We ran r2SCAN+rVV10 on the band of the bend of OH bonded to two Al (the 2nd highest in wavenumber of 3 such; one mode per cell) at the reacting site after the step O-H* + (O)2HfCl2* → (O)3HfCl* + HCl (earlier: HfCl4 binds at O-H and loses Cl as HCl, then the grafted group loses Cl as HCl to another O-H) on hydroxylated (0001) surface of α-Al$_{2}$O$_{3}$ at a bridging OH coverage of 15.3 nm⁻² (A$_{cell}$ = 1.4 nm²) (remark: such values missed their lab check in r2SCAN+rVV10; the product may have lower forms) and found that its harmonic vibrational frequency is 852 cm-1. We ran HSE06 on a Ge vacancy near the interface of coherently strained Ge on Si(001) (d = 8.0 Å into Ge from interface 1, 4 bonded Ge neighbours) (remark: one site in one model) and found that its net spin moment of the cell at charge -1 is 1 Bohr magnetons, its R$_{min}$(Ge-Ge) across the vacancy (charge -1) is 2.78 angstrom and its Hirshfeld spin population of the most spin-polarized atom, Ge, charge state -1 is 0.15 Bohr magnetons. When one NO molecule in amorphous Si$_{36}$O$_{75}$H$_{6}$ cell representing SiO$_{2}$ with one OH per six silicon atoms (at the minimum-energy site of one simulation cell, centre 3.14 Å from the closest atom of the guest-free glass, closest contact N···O = 2.90 Å) is calculated with r2SCAN on r2SCAN+rVV10 geometries (remark: not checked against measurements; the glass is a bond-switching model; the search can miss sites where the gas takes an electron or reacts), the insertion energy (from the gas phase, negative when bound) is -0.15 eV. When CH3CHCHC(CH3)O adsorbed on Al-terminated NiAl(100) is calculated with RPBE//rev-vdW-DF2 (remark: the same calculation in rev-vdW-DF2 missed its lab check), the energy of adsorption (negative = exothermic) is -2.10 eV and the E$_{form}$ (ref. CH$_{4}$(g), H$_{2}$O(g), H$_{2}$(g)) is 3.86 eV. When a dangling-bond C adatom (over second-layer C, Si3 backbonds) near SiO$_{2}$/4H-SiC on the polar faces (0.5 Å into the amorphous SiO2 from interface 1, the Si face, (0001), of 4H-SiC against SiO2, total charge +1, reaction: among the atoms of C-H + H on an anion, a step that breaks C-H and C-H and forms C-C, Si-C and H-H) is calculated with HSE06 (remark: one path at one site in one model; this method missed its lab check), the reaction energy is 2.10 eV. We ran HSE06 ΔSCF on r2SCAN+rVV10 geometries on a surface O atom (bonded to Hf, and to W of the adsorbate; 0.2 Å above the adsorbate-free surface's top heavy atom) beside reacted WCl6 (split into Cl5W (on Hf and O) and Cl (on Hf)) on ($\bar{1}$11)-oriented monoclinic HfO$_{2}$ after surface hydroxylation (2.3 × 10¹⁴ terminal and 2.3 × 10¹⁴ bridging OH groups/cm²) (adsorption density 0.76 nm⁻²) (remark: its lab check passed, but had no case like this; other products may be lower; less sure, as electrons probably drifted into a level that the hole pulls down) and found that its binding energy E$_{b}$ of the oxygen 1s level with respect to the vacuum level of the surface without adsorbates (calibrated to one measured line) is 536.70 eV and its E$_{B}$(O 1s) − E$_{B}$(substrate O 1s) is 1.50 eV. We ran PBEsol on rescaled r2SCAN geometries on the bound P–vacancy pair, with the vacancy on the Si site, in CoSi$_{2}$ (space group Fm$\bar{3}$m) (P adjacent to 4 Co and 6 Si, including the cost of creating the vacancy, PH$_{3}$ as P source with H$_{2}$ as by-product, elemental reservoir for the removed Si) (remark: not checked against measurements) and found that its heat of solution without zero-point correction is -0.04 eV and its solution energy including r2SCAN zero-point energy is -0.21 eV. When the initial TS of Ga–Sb bond oxidation in Ga(OH)$_{2}$(H$_{2}$O)–SbH$_{2}$ (GaSb cluster model) by H$_{2}$O$_{2}$ in aqueous solution (3 further explicit waters, etchant at 1 mol/L, multistep oxidation; at this point: Ga-O forms, Ga-O breaks and 3 H transfers) is calculated with ωB97M-V/SMD//B3LYP-D4, the Wiberg bond index of the Ga–Sb bond to the leaving group is 0.94, the IAO partial charge of the central Ga is 0.93 e, the q$_{IAO}$(leaving Sb) is 0.09 e and the WBI of the forming Ga–O bond is 0.43. We ran PBEsol on r2SCAN geometries on solute Ti atoms in Mo$_{3}$Si (space group Pm$\bar{3}$n) (element-rich limits at μ$_{i}$ = μ$_{i}$(pure element) or where a vacancy formation energy reaches zero, other compounds neglected) (remark: not checked against measurements) and found that its equilibrium activation energy for diffusion by the interstitial mechanism, relative to its most stable site (Mo-rich limit) is 8.38 eV and its equilibrium activation energy for diffusion by the interstitial mechanism, relative to its most stable site (Si-rich limit) is 8.87 eV. When a complex of a substitutional Bi dopant and an interstitial N atom in Si (charge +1, spin 1/2, about Cs symmetry, nucleus: Si with 1 N at 1.73 Å and 3 Si at 2.30 to 2.56 Å, with the most spin) is calculated with DD-PBE0 on HSE06 geometries (remark: sensitive to the k-mesh), the spin density integrated over the atom's Voronoi cell is 0.290 electrons. We ran PBEsol on HSE06 geometries on Cr on B's site in BN (space group F-43m) (charge -2, spin 5/2, about Td symmetry, nucleus: N with 4 B at 1.55 to 1.59 Å, 3.0 Å from the atom with the most spin, mean of 12 alike) and found that its isotropic hyperfine parameter A$_{iso}$ of ¹⁴N is 1.84 MHz, its dipolar hyperfine coupling T of ¹⁴N (A∥ = A$_{iso}$ + 2T) is 0.20 MHz, its ¹⁴N quadrupole coupling constant e²qQ/h is -0.17 MHz and its spin density integrated over the atom's Voronoi cell is 0.015 electrons. We ran r2SCAN on an O atom (bonded to 2 In and 1 Zn; 3.96 Å from the defect) at interstitial H (charge -1; as a hydroxyl; nearest metals Zn at 2.5 Å, Zn at 2.5 Å, Zn at 2.7 Å, Ga at 2.8 Å and In at 3.1 Å) in amorphous In-Ga-Zn oxide (In:Ga:Zn = 1:1:2) (remark: such values missed their lab check; a learned potential made the glass; it may ionize in a larger cell; metals trap two of the electrons, and in HSE06 such forms are almost never as stable as charge +1; includes a lasting rearrangement of the glass) and found that its electric quadrupole coupling constant C_Q of the O-17 nucleus is 3.84 MHz and its asymmetry η$_{Q}$ of the quadrupole coupling tensor is 0.69.